Computed values

## AuInSn [Cm], +2% biaxial strain in the (001) plane
MACE-MPA-0 (machine-learned potential) results
cell volume per atom: 26.0 Å^3/atom

## Ta5Nb [P2/m]
PBEsol results
cell volume per atom: 17.7 Å^3/atom

## Co3Pd [P-6m2]
PBEsol results
cell volume per atom: 11.6 Å^3/atom

## Ba2Si [Fm-3m]
SevenNet-l3i5 (machine-learned potential) results
cell volume per atom: 43.9 Å^3/atom

## Mg3Sb2 [P-3m1]
r²SCAN results
formation enthalpy: -0.48 eV per atom
expt.: formation enthalpy -68.1 kcal/mol

## lead dichloride, 2D sheet
WC results
ionization potential (IP): 7.24 eV

## ordered In0.5Al0.5N [P3m1]
PBEsol results
GH: 76.03 GPa
aggregate Young's modulus Y (VRH): 197.3 GPa
stiffness matrix element C11: 264.0 GPa
stiffness matrix element C12: 109.6 GPa
stiffness matrix element C13: 96.19 GPa

## half-Heusler CaAuBi
PBEsol results
remark: without LO-TO splitting
highest Γ-point phonon frequency: 179 cm^-1

## SrTiO3 [Pm-3m], on the lattice of SrMnO3
PBEsol results
GH: 151.6 GPa
aggregate Young's modulus Y (VRH): 384.5 GPa
stiffness matrix element C11: 521.7 GPa
stiffness matrix element C12: 153.3 GPa
stiffness matrix element C44: 133.1 GPa
Poisson's ratio (Hill): 0.268
expt.: unstrained SrTiO3 (Pm-3m): Young's modulus 267 GPa, Poisson's ratio 0.237; unstrained SrTiO3 (cubic perovskite, Pm-3m): C44 122 GPa; unstrained SrTiO3 (cubic, Pm-3m): C11 318 GPa (single crystal, 298 K), C12 100.64 GPa (single crystal, 298 K); unstrained SrTiO3 (perovskite, cubic, Pm-3m): shear modulus 116.78 GPa (298 K, Hill average of single-crystal constants, ultrasonic pulse)

## KGeVO4 [Pna21]
r²SCAN results
magnetic moment per atom: 0.29 μB per atom

## Ga5Al3P4As4 [Cm]
r²SCAN results
harmonic mean of the directional hole effective masses: 0.220 m_0

## ReMoO6 [P4/mmm], -1% biaxial strain in the (001) plane
CHGNet 0.3.0 (machine-learned potential) results
E_strained − E_unstrained: 4.576 meV atom⁻¹
average in-plane normal stress (+ tensile, − compressive): -5.404 GPa

## high quartz (silicon dioxide)
non-SCC DFTB (tight binding) results
energy difference ΔE with respect to the P213 phase: -4.88 meV atom⁻¹

## Sc2InGaO6 [Cm], +1.5% uniaxial strain along [010]
MACE-MPA-0 (machine-learned potential) results
cell volume per atom: 12.7 Å^3/atom

## GaAlNAs [P3m1]
r²SCAN results
formation enthalpy: -0.34 eV per atom

## ZrSi2O6 [C2], +3.6% uniaxial strain along [010]
PBEsol results
lattice constant a: 9.885 angstrom
unit cell dimension b: 5.072 angstrom
lattice parameter c: 5.822 angstrom
crystal density: 2.771 g/cm³
average nearest-neighbor distance: 1.669 angstrom
shortest bond length from Zr to its first coordination sphere: 1.936 angstrom

## HfTaW4 [F-43m]
SevenNet-l3i5 (machine-learned potential) results
incompressibility: 242 GPa

## ScGe2InTe5 [P3m1]
LDA (VWN) results
remark: doubtful
N(E) within ~0.2 eV of EF: 0.153 states/eV per atom

## BaAg2TiSe4 [I222], -1% biaxial strain in the (010) plane
PBEsol results
longest Se–neighbour distance in the first coordination sphere: 2.524 angstrom
lattice strain Δd/d0 of the (010) planes: 1.295 %

## Bi2O3 [P-4b2]
PBEsol results
calculated VBM–CBM gap: 0.33 eV
expt.: Bi2O3 (β): band gap 2.75 eV (powder, particles about 150 nm)

## ordered Hg0.5Zn0.5Se [C2/m]
rev-vdW-DF2 results
cell volume per atom: 22.1 Å^3/atom

## KMgLaH6 [P3m1], on the lattice of KMgYH6
r²SCAN results
average nearest-neighbor distance: 2.010 angstrom
mean La-site bond distance (CN = 6): 2.358 angstrom

## InGa3Al2P6 [P-4m2], -3% biaxial strain in the (110) plane
PET-OMat-S (machine-learned potential) results
cell volume per atom: 21.0 Å^3/atom

## ZrCrN2 [P-6m2]
PW91 results
remark: doubtful
N(E) within ~0.2 eV of EF: 0.439 states/eV per atom